* Sn5Ge3Si4 (space group P3m1, no. 156): DFT-r2SCAN formation energy 0.16 eV per atom
* Pd6InSb (space group P-6m2, no. 187), neutral Sb on the Pd site (site 2 of 2), 24-atom supercell: DFT-PBEsol density of states within about 0.4 eV of the Fermi level 0.464 states/eV per atom